Calculated properties

KSnH3 [P2_1/m] was studied in r2SCAN + SOC, where its valence-band spin-splitting energy equals 0.00 meV, its valence-band spin-splitting coefficient α equals 0.00 eV Å, its conduction-band spin splitting Δc equals 0.00 meV and its coefficient α of the linear-in-k spin splitting in the conduction band equals 0.00 eV Å.